DFT (r2SCAN) run on tetragonal Mo4VTa5 (space group P4/mmm, tetragonal) finished: formation energy = -0.15 eV/atom
GAM run on Mg4Pt3 (space group R-3m) finished: formation energy = -0.42 eV/atom
PET-MAD-S 1.6 (machine-learned potential) run on orthorhombic SnRhIr (space group Pnma, orthorhombic) finished: formation energy = -0.18 eV/atom
DFT (r2SCAN) run on hexagonal NaICl2 (space group P63/mmc, hexagonal) finished: formation energy = -1.19 eV/atom
DFT (r2SCAN) run on rhombohedral PbLi2GeCl6 (space group R3, rhombohedral) finished: formation energy = -1.49 eV/atom
DFT (r2SCAN) run on triclinic Ga2CdZnCu2S6 (space group P1, triclinic) finished: formation energy = -0.76 eV/atom
rev-vdW-DF2 run on Sb2Ga2STe5 (space group Cm) finished: formation energy = -0.18 eV/atom
PET-MAD-S 1.6 (machine-learned potential) run on hexagonal Al3Ag2CuY3 (space group P-62m, hexagonal) finished: formation energy = -0.49 eV/atom
SCAN run on NaScBi2O6 (space group R3) (remark: doubtful: it includes the strain energy of another functional's geometry) finished: formation energy = -1.87 eV/atom
hybrid DFT (HSE06) run on monoclinic AlGaIn2Se6 (space group C2/c, monoclinic) finished: formation energy = -0.70 eV/atom
DFT (PBEsol) run on trigonal Zn2LaSrSi2 (space group P-3m1, trigonal) finished: formation energy = -0.56 eV/atom
DFT (r2SCAN) run on tetragonal MoV2Si2 (space group P4/mbm, tetragonal) finished: formation energy = -0.46 eV/atom
SevenNet-0 (machine-learned potential) run on trigonal Ir9Nb2Hf (space group P-3m1, trigonal) finished: formation energy = -0.67 eV/atom
DFT (r2SCAN) run on hexagonal Al3NiCa3Si2 (space group P-62m, hexagonal) finished: formation energy = -0.48 eV/atom
hybrid DFT (HSE06) run on Y4SeS2 (space group R-3m) (remark: doubtful: it includes the strain energy of another functional's geometry) finished: formation energy = -1.86 eV/atom
PET-OMat-S (machine-learned potential) run on SnGe2 (space group Imma) finished: formation energy = 0.05 eV/atom
hybrid DFT (HSE06) run on monoclinic Zr2Ti2Se7Te (space group Pm, monoclinic) (remark: doubtful: it includes the strain energy of another functional's geometry) finished: formation energy = -1.34 eV/atom
revTPSS run on orthorhombic CaCs2Cl2IBr (space group Cmcm, orthorhombic) (remark: doubtful: it includes the strain energy of another functional's geometry) finished: formation energy = -2.13 eV/atom
DFT (r2SCAN) run on tetragonal YLiF4 (space group I41/a, tetragonal) (remark: doubtful: it includes the strain energy of another functional's geometry) finished: formation energy = -4.05 eV/atom
PET-OMat-S+D3(BJ) (machine-learned potential) run on monoclinic SnTiHfS6 (space group Cm, monoclinic) finished: formation energy = -1.17 eV/atom
optB88-vdW run on tetragonal GaIrBa2N (space group P4/mmm, tetragonal) (remark: doubtful: it includes the strain energy of another functional's geometry) finished: formation energy = -0.58 eV/atom
MACE-MPA-0 (machine-learned potential) run on orthorhombic GaIn2Mg6 (space group Immm, orthorhombic) finished: formation energy = -0.07 eV/atom
DFT (r2SCAN) run on tetragonal TaHfC2 (space group P4/nmm, tetragonal) finished: formation energy = -0.95 eV/atom
DFT (PBEsol) run on cubic Ga3AlCu4Ag4Ti4 (space group P-43m, cubic) finished: formation energy = -0.14 eV/atom
HSE06+D3(BJ) run on monoclinic TiZr3Se2Te6 (space group P2/m, monoclinic) (remark: doubtful: it includes the strain energy of another functional's geometry) finished: formation energy = -1.07 eV/atom
hybrid DFT (HSE06) run on triclinic Ni4Sr4SbAs3N2 (space group P1, triclinic) (remark: doubtful: it includes the strain energy of another functional's geometry) finished: formation energy = -0.59 eV/atom
hybrid DFT (HSE06) run on Ba3Nb2TiO9 (space group P-3m1) (remark: doubtful: it includes the strain energy of another functional's geometry) finished: formation energy = -3.08 eV/atom
PBEsol+D3(BJ) run on PNF2 (space group Cmc21) finished: formation energy = -1.75 eV/atom
DFT (PBEsol) run on trigonal Zn3HgCd2Te6 (space group P31m, trigonal) finished: formation energy = -0.32 eV/atom
MS0 run on β-Al9Mn3Si finished: formation energy = -0.24 eV/atom
MACE-MPA-0 (machine-learned potential) run on tetragonal RhLaSb2 (space group P4/nmm, tetragonal) finished: formation energy = -0.88 eV/atom
hybrid DFT (HSE06) run on monoclinic ZnCd2Mg2S5 (space group Cm, monoclinic) finished: formation energy = -1.13 eV/atom